At the DFT (r2SCAN) level, a (101) film of Nb5Al3 (about 11 Å thick) shows a near-Fermi-level density of states (DOS, window half-width ≈ 0.2 eV) of 0.812 states/eV per atom.
According to MACE-MPA-0 (machine-learned potential), a neutral missing K atom (V_K) in K2RuBr6 (C2/m) (36-atom cell, from the pure elements) has a formation energy of 3.73 eV.
At the hybrid DFT (HSE06) level, the (100) surface of BaCaCdPAs (Cmc21) (6.5 Å film) shows an average nearest-neighbor distance ⟨d_NN⟩ of 2.754 angstrom, a vertical distance between the film's topmost and bottommost nuclei of 4.947 angstrom and a shortest interatomic distance of 2.505 angstrom.
According to HSE12s, a (010) slab of imiterite (Ag2HgS2) (3.9 Å film) has a theoretical lowest direct band-gap energy E_dir of 2.498 eV.
At the DFT (r2SCAN) level, BaSrPd2P2 (P-3m1) shows a near-Fermi-level density of states (DOS, window half-width ≈ 0.2 eV) of 0.597 states/eV per atom.
According to AM05, LaPtAuSi2 (P4/nmm) has a near-Fermi-level density of states (DOS, window half-width ≈ 0.2 eV) of 0.315 states/eV per atom.
At the SevenNet-l3i5 (machine-learned potential) level, InGaAlN2P (C2) shows a v_L (polycrystal) of 5.670 km s⁻¹, an aggregate shear-wave velocity V_S of 2.819 km s⁻¹ and a Debye temperature from elastic wave velocities of 378.1 K.
According to hybrid DFT (HSE06), Au replacing vanadium (Au_V) in L12 VIr3 (1 in 8) has an energy of substitution of 4.02 eV.
According to DFT (PBEsol), Ag substituting for Li (14-fold site) in Li3MgAl4 (P-4m2) (1 in 12) has an energy of substitution of 0.11 eV.
At the DFT (PBEsol) level, CsPbBr3 (Cmcm) shows a Debye temperature from elastic wave velocities of 114.5 K.
According to DFT-LDA, Bi4Sb2SeTe8 (Cm) has an orientationally averaged effective hole mass (harmonic average) of 0.192 m_e.
According to MGGAC, MgYNi2Si2(11-20) surface (P-3m1) (8.1 Å film) has a theoretical band gap of 0.00 eV.
According to DFT (r2SCAN), LaBiRu2O6 (Imm2) has a near-Fermi-level density of states (DOS, window half-width ≈ 0.4 eV) of 0.467 states/eV per atom, an electron spin polarization in an energy window around E_F of -76.33 % and a maximum atom-resolved spin moment of 0.674 μB.
At the mBJ level, Si replacing Tl (Si_Tl) in Cs2NaTlF6 (Fm-3m) (1 in 4) shows a maximum atom-resolved spin moment of 0.170 μB.
At the hybrid DFT (HSE06) level, the (11-20) surface of La2ZnCrO6 (R-3) (8.3 Å film) shows a maximum atom-resolved spin moment of 1.750 μB.
At the DFT (r2SCAN) level, Ga6N2P3As (Cm) shows an a-axis lattice constant of 6.321 angstrom, a b lattice parameter of 10.97 angstrom, a c-axis length of 6.329 angstrom, a density of 4.915 g/cm³, an average nearest-neighbor distance ⟨d_NN⟩ of 2.133 angstrom and a cell angle beta (conventional cell) of 109.1 deg.
According to DFT (r2SCAN), MnCuZn6 (P4/mmm) has a near-Fermi-level density of states (DOS, window half-width ≈ 0.4 eV) of 0.282 states/eV per atom, an electron spin polarization in an energy window around E_F of -30.31 % and a maximum atom-resolved spin moment of 3.699 μB.
According to DFT (r2SCAN), Si replacing Al (Si_Al) in Sr3Al2SnO9 (P-3m1) (16.7% Si) has an a-axis lattice constant of 5.472 angstrom, a c-axis length of 6.720 angstrom, an average distance from the dopant site to its 6 nearest neighbors of 1.801 angstrom and a relative variation of the volume per atom of -1.146 %.
According to DFT (r2SCAN), Cu replacing Mg (Cu_Mg) in Mg2GaPN4 (Pmn21) (25% Cu) has a total magnetic moment per cell of 1 μB and a maximum atom-resolved spin moment of 0.499 μB.
At the PBEsol+D3(BJ) level, HgZn4S3Te2(11-20) surface (R3m) (8.1 Å film) shows an electron affinity of 3.71 eV.
At the r2SCAN+D3(BJ) level, a 2D sheet of Nb3VTe8 (R-3m) (2 layers) (remark: not the ground state) shows a cleaving energy of 0.42 J/m².
At the DFT (r2SCAN) level, Mg6AuZn(100) surface (I4/mmm) (9.1 Å film) shows a work function Φ of 3.90 eV.
According to DFT (PBEsol), Sn replacing Sb (Sn_Sb) (next to 3 Ga and 1 In) in InGa5Sb6 (P2) (1 in 12) (remark: doubtful) has an energy of substitution of 0.48 eV.
According to BLYP, La2In(001) surface (Pnma) (9.8 Å film) has a work function Φ of 2.30 eV.